Compound; Symmetry; System; Functional; Remark; Surface energy [J/m²]
YAgBr2Cl2(100) slab; Cmmm; -; r2SCAN; -; 0.1
AgAuO2(110) slab; P2_1/c; -; r2SCAN; -; 1.0
La3O4; R-3m; (01-15) surface; r2SCAN; -; 0.7
TaP(10-12) slab; P6_3/mmc; -; r2SCAN; -; 2.1
Bi12AuTa3O28(101) slab; P1; -; r2SCAN; may be polar; 0.6
Hg2CdZnS4(101) slab; P2; -; r2SCAN; -; 0.4
ordered Ga0.25Al0.75Sb(210) slab; Pmn2_1; -; r2SCAN+rVV10; -; 0.7
GaN(100) slab; P4_2/mnm; -; r2SCAN; -; 1.3
Sr3Bi2O(130) slab; Cmcm; -; r2SCAN+rVV10; -; 0.6
Cd6ZnSb2Te4(10-2) slab; P2_1/c; -; r2SCAN+rVV10; -; 0.6
Sr7Nb2O12(100) slab; P2/c; -; r2SCAN; -; 0.8
GaSn2Br5(001) slab; Cmcm; -; r2SCAN; -; 0.1
D019 Fe3Sn; P63/mmc; (0001) surface; r2SCAN; -; 1.5
Cs4Bi2O5; P-1; (010) surface; r2SCAN+rVV10; -; 0.3
Na3Er2IrS6; C2/m; (10-1) surface; r2SCAN; -; 0.6
W2O7(101) slab; I-4; -; r2SCAN; may be polar; 0.8
pseudobrookite-type Ga2TiO5(001) slab; -; -; r2SCAN; -; 1.1
Li2HgGaAlS5(301) slab; C2; -; r2SCAN; -; 0.5
LiCo3B2(10-10) slab; P6/mmm; -; r2SCAN; -; 2.1
TbZr2Ru3; P4/mmm; (001) surface, another cut; r2SCAN; -; 2.1
Gd8Si4O19(10-2) slab; P2_1; -; r2SCAN; -; 0.9
Mg3Ga2Te4O18(01-15) slab; R32; -; r2SCAN; may be polar; 1.1
Zn5I2O12(0001) slab; P312; -; r2SCAN; -; 0.4
TaOsB; Pnma; (210) surface; r2SCAN; -; 2.3
Ir3Si4(301) slab; Pnma; -; r2SCAN; -; 1.6
Pt11Ge6(041) slab; C222; -; r2SCAN; -; 1.2
Zn8Be4Sn5Si7N24; P1; (011) surface; r2SCAN; may be polar; 1.8
NaSr5Zn6O12(111) slab; Pmn2_1; -; r2SCAN; -; 1.0
Lu2NiGe6(001) slab; C2/m; without spin polarization; r2SCAN; -; 1.2
Mg2TiO4(110) slab; P2/c; -; r2SCAN; may be polar; 1.4
ordered MgSe0.2S0.8(01-12) slab; R-3m; -; r2SCAN+rVV10; -; 0.9
Zn5O4F2(401) slab; Cm; -; r2SCAN; may be polar; 0.7